Crystal	System	Theory	Remark	Interfacial separation (outermost film cations to first electrode plane) [Å]	Buckling Δz of the first electrode plane [Å]	Bader charge per unit area of the electrode half nearer the interface [e/nm²]	Mean O Bader charge (outermost O sites of the film) [e]	Greatest out-of-plane protrusion of the film's O atoms past its interfacial cation layer [Å]
(001)-oriented polar orthorhombic Hf₀.₅Zr₀.₅O₂ (space group Pca2_1) between short-circuited titanium-terminated TiN(111) electrodes	8 cation planes thick, ordered alloy, rock-salt TiN strained to fit the film, single domain, polarization counted from cubic fluorite, with Al in place of all the outermost cations and 1/2 O removed for each outermost cation at its top interface, polarized toward the top interface, at the interface that the polarization points away from	r2SCAN+rVV10	not checked against measurements; an interface reacted	2.77	0.17	6.15	-1.40	1.67